Calculated properties

r²SCAN gives the neutral N vacancy (next to 4 Hf, 1 Nb and 1 V) in Hf2N4NbV in #8 (supercell size: 32 atoms, reference: pure elements) (remark: doubtful) a defect formation energy of 3.5 eV.
GGA-PBEsol predicts that a neutral N interstitial in TiNbCo4 in C2/m (36-atom cell, from the pure elements) has a defect formation energy of -0.6 eV.
PBEsol+D3(BJ) predicts that neutral antisite La on the Sr sublattice (site 2 of 2) in LaNaS4Sr2 in #10 (supercell size: 32 atoms, reference: pure elements) (remark: doubtful: it includes the strain energy of another functional's geometry) has a defect formation energy of 0.0 eV.
r²SCAN predicts that the neutral Te vacancy (site 5 of 5) in Cd3STe5Zn3 in #1 (supercell size: 24 atoms, reference: pure elements) has a defect formation energy of 2.8 eV.